DFT results

crystal, symmetry, system, functional, remark, result
trigonal NbSiC2, #156, "Ta-for-Nb substitution, substituted fraction x = 1/9", PBE, -, density of states within about 0.4 eV of the Fermi energy 0.450 states/eV per atom
C14 YOs2, #194, "Sc-for-Y substitution, doped with 25% scandium", optB88-vdW, -, density of states within about 0.4 eV of the Fermi energy 0.925 states/eV per atom
monoclinic ordered Zr0.25Ti0.75N, #12, "Pb-for-Ti substitution (site 1 of 2), doped with 16.7% lead", PBEsol, -, density of states within about 0.4 eV of the Fermi energy 0.348 states/eV per atom
NbWSe3Te, P3m1, "V substituting for Nb, 1 in 4", r2SCAN, -, density of states within about 0.4 eV of the Fermi energy 0.252 states/eV per atom; spin polarization near the Fermi level -28.37 %; total magnetization of the cell 3.607 Bohr magnetons; largest on-site spin moment 1.465 Bohr magnetons
orthorhombic NbWO4, #65, "neutral antisite Nb on the W sublattice, 24-atom simulation cell", LDA, -, density of states within about 0.4 eV of the Fermi energy 0.427 states/eV per atom
Nb6PbSn, Pm-3, "In substituting for Sn, 1 in 4", PBE, doubtful, density of states within about 0.4 eV of the Fermi energy 1.104 states/eV per atom
trigonal Ti2NbCN2, #156, -, r2SCAN, -, density of states within about 0.4 eV of the Fermi energy 0.387 states/eV per atom
TaW3S7Se, P3m1, "neutral S vacancy (site 2 of 7), 36-atom cell", GFN1-xTB (tight binding), -, density of states within about 0.4 eV of the Fermi energy 0.262 states/eV per atom
orthorhombic Nb4W2TaMo3, #38, -, r2SCAN, -, density of states within about 0.4 eV of the Fermi energy 0.669 states/eV per atom; ΔH_mix relative to Nb2WMo2 (Fmm2) and Nb2WTa2 (Fmm2) -29.3 meV atom⁻¹
hexagonal TaWS4, #187, "Sb-for-S substitution (next to 3 W), substituted fraction x = 1/16", LDA, doubtful, density of states within about 0.4 eV of the Fermi energy 0.473 states/eV per atom
rhombohedral In2Ga2AsSb3, #160, "Pb-for-In substitution (site 2 of 2), substituted fraction x = 1/8", r2SCAN, -, density of states within about 0.4 eV of the Fermi energy 0.099 states/eV per atom
infinite-layer CaCuO2, -, "neutral Cu vacancy, 32-atom simulation cell", PBEsol, -, density of states within about 0.4 eV of the Fermi energy 0.214 states/eV per atom
Hf3TiN4, Pm-3m, -, WC, -, density of states within about 0.4 eV of the Fermi energy 0.366 states/eV per atom
rhombohedral RuCuAl4, #166, -, BLYP, -, density of states within about 0.4 eV of the Fermi energy 0.388 states/eV per atom
tetragonal tungsten hemiboride, #140, "Mo-for-W substitution, substituted fraction x = 1/16", r2SCAN+SOC, -, density of states within about 0.4 eV of the Fermi energy 0.496 states/eV per atom
trigonal Sn2Ge3Si7, #156, -, PBEsol, -, density of states within about 0.4 eV of the Fermi energy 0.129 states/eV per atom
ZrSnS3Te, P3m1, "Bi substituting for Sn (next to 6 S), 1 in 6", PBE+D3(BJ), -, density of states within about 0.4 eV of the Fermi energy 0.256 states/eV per atom
1T-titanium(IV) selenide, #164, "neutral Li interstitial, 27-atom simulation cell", PBE+D3(BJ), -, density of states within about 0.4 eV of the Fermi energy 0.348 states/eV per atom
TaMo2CrN4, P-6m2, "neutral Cr vacancy, 32-atom cell", PBEsol, -, density of states within about 0.4 eV of the Fermi energy 0.393 states/eV per atom
orthorhombic W2MoGe2Si4, #44, "neutral W vacancy, 27-atom simulation cell", RPBE, -, density of states within about 0.4 eV of the Fermi energy 0.177 states/eV per atom
trigonal Si2CGe, #156, "S-for-C substitution, substituted fraction x = 1/9", PBE+D3(BJ), -, density of states within about 0.4 eV of the Fermi energy 0.181 states/eV per atom
TiNbAl6, C2/m, "neutral Al vacancy (next to 8 Al, 2 Nb and 2 Ti), 24-atom cell", PBEsol, -, density of states within about 0.4 eV of the Fermi energy 0.489 states/eV per atom
antifluorite dirhodium phosphide, -, "neutral P vacancy, 24-atom simulation cell", PBE, -, density of states within about 0.4 eV of the Fermi energy 0.605 states/eV per atom
CsCl-type ruthenium monoaluminide, -, "neutral Ru vacancy, 32-atom simulation cell", PBE, -, density of states within about 0.4 eV of the Fermi energy 0.736 states/eV per atom